Calculated properties

rev-vdW-DF2 gives ScBr3 on the Al/Sc-terminated (111) surface of Al3Sc at an initial C2H5 coverage of 5.2 nm⁻² (supercell area of 1.16 nm²) a maximum Sc–Br bond distance in the adsorbate of 2.48 Å.